DFT results

With HSE12s, we obtain for PbSn4O9 (C2) (remark: without LO-TO splitting) a highest phonon wavenumber at q = 0 (without LO–TO splitting) of 873 cm⁻¹.